Q: What does PBEsol ΔSCF on r2SCAN+rVV10 geometries give for a surface Ti atom (bonded to 5 O, and to O of the adsorbate; 1.0 Å below the adsorbate-free surface's top heavy atom) beside the adsorbed product of the step MeOH → OMe* + H* (MeOH dissociates at a bond to H) on bare rutile TiO2(110) (coverage 0.87 per nm²) (remark: the product may have lower forms; less sure, as electrons probably drifted into a level that the hole pulls down; less sure for a transition metal in a compound)?
A: The binding energy offset of the titanium 2p3/2 photoemission peak from the substrate's own peak is 0.10 eV.

Task: estimate the RPBE ΔSCF on r2SCAN+rVV10 geometries result for a surface Ti atom (bonded to 5 N, and to N of the adsorbate; 1.1 Å below the adsorbate-free surface's top heavy atom; one of 2 alike) beside adsorbed atomic N on TiN(111) with a complete NH monolayer at the would-be N positions (1.08 nm⁻² coverage) (remark: its lab check passed, but had no case like this; an idealized termination; a bond of the surface opens).
Answer: binding energy offset of the titanium 2p3/2 photoemission peak from the substrate's own peak -0.03 eV